First-principles data

| Crystal | Symmetry | System | Functional | Remark | Result |
|---|---|---|---|---|---|
| trigonal ordered Sc$_{0.25}$In$_{0.25}$Al$_{0.5}$N | P3m1, No. 156 | Li$_\text{i}^{0}$, 32-atom cell, chemical potentials of the pure elements | LDA | doubtful: it includes the strain energy of another functional's geometry | formation energy 0.88 eV |
| (100)-oriented orthorhombic ordered Ga$_{0.2}$Al$_{0.8}$P$_{0.2}$As$_{0.8}$ surface | Imm2, No. 44 | d$_{slab}$ = 6.0 Å | HSE12s+SOC | - | ionization energy 5.87 eV |
| (010)-oriented monoclinic GaAlBAs$_3$ surface | Cm, No. 8 | d$_{slab}$ = 7.5 Å | r2SCAN+rVV10 | - | electron affinity 4.45 eV |
| tetragonal IrRhGe$_4$ | I4$_1$/amd, No. 141 | - | GGA-PBEsol | - | formation energy -0.30 eV/atom |
| PbMgSnSe3 | C2 | - | LDA | - | volume 25.1 Å³/atom |
| (110)-oriented monoclinic La$_4$RuAu surface | C2/c, No. 15 | d$_{slab}$ = 13.9 Å | SG4 | doubtful: it includes the strain energy of another functional's geometry | surface energy 0.74 J/m2 |
| monoclinic Rh$_7$Al$_3$ | C2/m, No. 12 | - | AM05 | - | calculated band gap 0.00 eV |
| tetragonal ordered W$_{0.25}$Mo$_{0.75}$Ge$_{1.25}$Si$_{0.75}$ | P4mm, No. 99 | Ge$_\text{Si}^{0}$ (next to 1 Ge, 1 Mo, 4 Si and 4 W), 48-atom cell, chemical potentials of the pure elements | PET-OMat-S (machine-learned potential) | - | formation energy 0.67 eV |
| K4OBr2 | I4/mmm | neutral H interstitial, 35-atom cell, from the pure elements | r²SCAN | - | formation energy 0.24 eV |
| SrNi2Ga9 | P6/mmm | In substituting for Ga (2-fold site), 1 in 18 | HSE06 | doubtful: the cell's symmetry or starting geometry may have kept it from a lower structure | substitution energy 0.66 eV |
| tetragonal Ti$_2$Ag | I4/mmm, No. 139 | Sb$_\text{Ag}$, 1 of 9 replaced | r²SCAN | - | lattice constant a 2.925 Å; lattice constant c 12.12 Å; mean distance from the doped site to its 12 nearest neighbours 2.956 Å; change in volume per atom 1.192 % |
| (110)-oriented tetragonal La$_2$AsSe surface | P4/mmm, No. 123 | d$_{slab}$ = 12.1 Å | optB88-vdW | - | calculated band gap 0.00 eV |